DFT results

Q: What does DFT-PBEsol give for tetragonal Al$_{2}$PSb (P4/mmm) (P = 6 GPa)?
A: The lattice constant a is 3.755 Å, the lattice constant c is 5.266 Å, the density is 4.623 g/cm³, the mean distance to the nearest neighbour is 2.633 Å, the shortest distance from Al to its first shell of neighbours is 2.633 Å and the longest distance from Al to its first shell of neighbours is 2.655 Å.